Simulation summary

Calculations on the bismuth lutetium oxide BiLuO3 in P3m1, trigonal with MACE-MPA-0 (machine-learned potential) yield a ΔH_f of -2.51 eV atom⁻¹.